{"formula": "KSiAs", "sg": "P63mc", "xc": "r²SCAN+rVV10", "net magnetic moment [μB per atom]": 0.00}
{"formula": "lanthanum molybdenum oxide La2MoO6", "sg": "C2/c", "case": "temperature: 300", "xc": "Boltzmann equation in PET-MAD, on a structure that the potential relaxed and DFT didn't", "mean lattice thermal conductivity at 300 K by the Boltzmann equation in a learned potential [W/(m K)]": 1.32, "lattice thermal conductivity in its best direction at 300 K by the Boltzmann equation in a learned potential [W/(m K)]": 1.53, "lattice thermal conductivity in its worst direction at 300 K by the Boltzmann equation in a learned potential [W/(m K)]": 1.14, "ratio of the best direction's lattice thermal conductivity to the worst's at 300 K by the Boltzmann equation in a learned potential": 1.35, "mean lattice thermal conductivity with one isotope of each element at 300 K by the Boltzmann equation in a learned potential [W/(m K)]": 1.32, "mean width of the phonons, as a share of their frequency, at 300 K by the Boltzmann equation in a learned potential [%]": 4.71}
{"formula": "Ta2B (ditantalum boride)", "sg": "I4/m", "case": "spin-orbit: if heavy", "xc": "the bands' velocities (r²SCAN, with PBEsol's spin-orbit correction)", "plasma energy in r2SCAN, with any correction for spin-orbit coupling [eV]": 4.18}
{"formula": "ordered InSb0.25As0.75", "sg": "P-43m", "xc": "r²SCAN+rVV10", "volume [Å³ per atom]": 29.7}